First-principles data

compound  space group  functional  result
orthorhombic CaLaSi2  #26  r2SCAN meta-GGA  G-modulus 43.9 GPa; Young's modulus of elasticity 107 GPa; ν 0.22; mass density 3.94 g/cc; bulk modulus 64.4 GPa; universal anisotropic index 0.13
triclinic CoMn2Ti3(PO4)6  #1  r2SCAN+U  mean net atomic charge of Co from Bader analysis 1.53 e; mean net atomic charge of Mn from Bader analysis 1.64 e; mean net atomic charge of Ti from Bader analysis 2.49 e; mean net atomic charge of P from Bader analysis 3.90 e; mean net atomic charge of O from Bader analysis -1.49 e